Calculated properties

an adlayer of atomic N on Ru(10-15), 1.35 nm² cell / rev-vdW-DF2 (remark: the surface itself rearranges; lies above a mixture of thinner and denser layers in rev-vdW-DF2) / mean formation energy per adsorbate at 17.7 per nm², against N2(g) 0.15 eV
Cl atom loss from gaseous Y(SiH3)Cl2 to form Y(SiH3)Cl / r2SCAN-D4//ωB97X-D3(BJ) (remark: not checked against measurements) / bond cleavage energy at 0 K 5.35 eV
Cu2O(100) with 5.6 bridging OH per nm² (a model of copper's native oxide), reaction O-H* + MoCl5 → O-MoCl4* + HCl at a full inhibitor layer of butanethiol (bound by BuSH + OH* → C4H9S* + H2O; 5.6 per nm²), less one molecule per cell,, 1.43 nm² cell, gas at 10 Pa / transition-state theory on r2SCAN+rVV10 (remark: not checked against measurements; with estimated vibrations) / log10 of the net rate per site in s⁻¹ at 250 °C, ignoring competing reactions 2.4 / log10 of the net rate per site in s⁻¹ at 400 °C, ignoring competing reactions 3.3 / log10 of the net rate per site in s⁻¹ at 550 °C, ignoring competing reactions 2.6
GaAs (F-43m) with Bi on 6.25% of the As sites (1.4×10²¹ cm⁻³), periodic array of neutral dopants, at the undoped r2SCAN lattice, no spin-orbit coupling / TASK on r2SCAN geometries (remark: not checked against measurements) / conduction valley offset ΔEL from the band edge (undoped host) 0.340 eV / dopant-induced change in the L-valley offset from the conduction band edge -0.015 eV
amorphous SiO2 sandwiched between two Pt(111) electrodes, O atom (bonded to 2 Si at 1.62 to 1.64 Å with an angle of 132°; 3.7 Å into the amorphous SiO2 from the electrode's outer plane) in a stack / r2SCAN ΔSCF (remark: atoms' shifts narrowly missed their lab check; one small model of the interface; the stack has a lower, rebuilt form; the shift's zero is unsure by a few tenths of an eV) / ΔEB(O 1s) relative to the a-SiO2 average taken 3–5.5 Å from the metal electrode -0.41 eV
w-Al0.75Sc0.25N:Ga with Ga at 16.7% of cation sites, (0001) growth plane, +3% biaxial strain, disorder represented by a single quasi-random Al28Sc12Ga8N48 supercell / r2SCAN+rVV10 (remark: not checked against measurements) / static dielectric constant perpendicular to c at fixed strain 9.93 / static relative permittivity εr along c at constant strain 14.06
InGaZnO4 (amorphous, quench rate = 3 K/ps), In atom (bonded to 5 O; 3.16 Å from the defect) at an O vacancy holding one H (charge +1; as H on metal; the missing O was bonded to 1 In and 2 Ga; nearest metals Ga at 1.5 Å, Ga at 2.0 Å, In at 2.5 Å, In at 3.2 Å and Ga at 3.6 Å) / r²SCAN (remark: such values missed their lab check, which had only other elements; a learned potential made the glass; includes a lasting rearrangement of the glass) / C_Q(¹¹⁵In) -149 MHz / asymmetry parameter of the nuclear quadrupole interaction 0.84
rs-Al0.67Sc0.33N with 4.17 cation% La, stress-free, Al30Sc16La2N48 SQS supercell, one configuration / r2SCAN+rVV10 (remark: not checked against measurements) / a-axis lattice constant 4.287 Å